First-principles data

unsupported 6-cation-layer slab model of the rutile (P42/mnm) SnO2 (110) surface, 2×1 cell, bare, doped with 2 N for O and 1 O vacancy per 43 Å² cell, dopants in the outermost cation layer by r2SCAN+rVV10 (remark: this method missed its lab check) → seg. energy w.r.t. film centre (negative = favourable) -1.272 eV per N
antipolar o-Hf0.5Zr0.5O2 (001) film (Pbca, freestanding, 6 cation layers thick), indexed on a 10.0 × 5.2 × 5.1 Å cell, Hf and Zr in alternate planes, bare, doped with 2 N for O and 1 O vacancy per 53 Å² cell, dopants in the second cation layer by LDA on r2SCAN+rVV10 geometries (remark: the same calculation in r2SCAN+rVV10 missed its lab check; includes a lasting rearrangement of the host; includes a move of the O vacancy to the surface; the doped film is only metastable with the dopants in the middle; includes a lasting rearrangement of the host with the dopants in the middle; includes a rearrangement of a face with the dopants in the middle) → seg. energy w.r.t. film centre (negative = favourable) -0.384 eV per N
a free-standing (101) film of 6 cation layers cut from anatase (I41/amd) TiO2, 2×1 cell, bare, doped with 1 N for O and 1 F for O per 39 Å² cell, dopants in the outermost cation layer by LDA on r2SCAN+rVV10 geometries (remark: the same calculation in r2SCAN+rVV10 missed its lab check) → seg. energy w.r.t. film centre (negative = favourable) -0.363 eV per N